Simulation summary

At the rev-vdW-DF2 level, a freestanding sheet of monoclinic MoTe2 (2 monolayers) (remark: doubtful: the average over energy may be far from the value at the Fermi level itself, and can even change the other way) shows an average DOS within approximately ±0.2 eV of the Fermi level of 0.254 states/eV per atom.
At the DFT-LDA level, the (110) surface of fluorite-type ScH2 [Fm-3m] (5.0 Å film) shows an average DOS within approximately ±0.2 eV of the Fermi level of 0.441 states/eV per atom.